First-principles data

Calculations on a (11-23) slab of HgCd$_{4}$S$_{5}$ in R3m, rhombohedral with r²SCAN yield a specific surface energy of 0.49 J/m^2. With r2SCAN+rVV10, we obtain for a (102) slab of Sc$_{5}$Ga$_{2}$Sb in I4/mcm, tetragonal a specific surface energy of 1.37 J/m^2.